| Formula | Symmetry | Case | Method | Result | measured |
|---|---|---|---|---|---|
| Hf<sub>2</sub>PbSiO<sub>8</sub> | I-4m2 | - | MACE-MPA-0 (machine-learned potential) | lowest ω<sub>opt</sub>(Γ) (< 0 if imaginary) -45.15 1/cm | - |
| zinc-blende gallium mononitride | - | +2.25% [111] uniaxial strain, lateral dimensions fixed | DFT-PBE | lowest ω<sub>opt</sub>(Γ) (< 0 if imaginary) 483.2 1/cm; average high-frequency dielectric constant 6.347; direction-averaged n(0) 2.519 | unstrained GaN (zinc blende, F-43m): electronic permittivity 5.35 (single crystal, 300 K), refractive index 2.3 (infrared) |
| ordered Zr<sub>0.5</sub>Ti<sub>0.5</sub>O<sub>2</sub> | P-4m2 | - | PET-MAD-S 1.6 (machine-learned potential) | lowest ω<sub>opt</sub>(Γ) (< 0 if imaginary) -157.5 1/cm | - |
| YAg<sub>2</sub>B<sub>2</sub>C | I4/mmm | - | DFT-PBEsol | lowest ω<sub>opt</sub>(Γ) (< 0 if imaginary) 66.72 1/cm | - |